Computed values

La5Pt2(110) surface (C2/c), top layer La, then LaPt by DFT (r2SCAN) -> direction-averaged surface stress (tensile positive) 0.9 N/m